DFT results

TM gives the (100) MoPd8 surface (space group No. 139) (8.2 Å slab) a calculated band gap of 0.00 eV.
PBEsol predicts that a neutral missing Si atom in Hf2NiSi2 (space group No. 127) (periodic cell with 30 atoms) has a near-Fermi-level density of states (DOS, window half-width ≈ 0.4 eV) of 0.435 states/eV per atom.
r²SCAN predicts that ZnCdHg6S4Te2Se2 (space group No. 8) has a mean interatomic distance between cadmium and its 4 nearest neighbouring atoms of 2.651 Å and a mean interatomic distance between zinc and its 4 nearest neighbouring atoms of 2.489 Å.
WC gives N incorporated on the O sublattice (site 4 of 4) in MgO8Cl2 (space group No. 14) (1 of 32 replaced) a net spin magnetic moment per cell of 1 Bohr magnetons and a maximum spin magnetic moment on a single atom of 0.657 Bohr magnetons.